{"formula": "Bi4GeS7", "sg": "P-3m1", "case": "(0001) surface", "xc": "r²SCAN+rVV10", "semilocal electron affinity [eV]": 5.24, "semilocal ionisation energy [eV]": 6.07}
{"formula": "AgIn2SbTe2", "sg": "I-4m2", "case": "(001) surface", "xc": "r²SCAN+rVV10", "semilocal electron affinity [eV]": 4.60, "semilocal ionisation energy [eV]": 4.83}
{"formula": "GaLiSe₄Zn₂", "sg": "No. 121", "case": "(1 1 0) surface", "xc": "r²SCAN+rVV10", "remark": "from the mean of two faces 0.5 eV apart", "semilocal electron affinity [eV]": 3.86, "semilocal ionisation energy [eV]": 6.11}
{"formula": "Mg₃N₄W", "sg": "No. 31", "case": "(0 1 0) surface", "xc": "r2SCAN", "semilocal electron affinity [eV]": 0.98, "semilocal ionisation energy [eV]": 5.14}
{"formula": "Ag₂GaInSe₂Te₂", "sg": "No. 5", "case": "(1 1 0) surface", "xc": "r²SCAN+rVV10", "semilocal electron affinity [eV]": 4.63, "semilocal ionisation energy [eV]": 5.37}
{"formula": "Zn3BeS4", "sg": "R3m", "case": "(11-20) surface", "xc": "r²SCAN+rVV10", "semilocal electron affinity [eV]": 3.06, "semilocal ionisation energy [eV]": 6.23}
{"formula": "Sr6CaHf(BO3)6", "sg": "R-3", "case": "(11-20) surface", "xc": "r2SCAN", "remark": "about 1.2 eV more on a face of like energy", "semilocal electron affinity [eV]": -0.91, "semilocal ionisation energy [eV]": 4.41}
{"formula": "SrTe₂", "sg": "No. 140", "case": "(1 1 2) surface", "xc": "r²SCAN+rVV10", "remark": "about 0.4 eV more on a face of like energy", "semilocal electron affinity [eV]": 3.54, "semilocal ionisation energy [eV]": 3.98}